First-principles data

Compound; Space group; System; Method; Remark; E_f [eV]
hexagonal Sr₂CoCuP₂; P6̄m2; neutral Sr monovacancy (V_Sr), 24-site supercell, all Δμ = 0 relative to the elemental phases; optB88-vdW; doubtful: it includes the strain energy of another functional's geometry; 3.51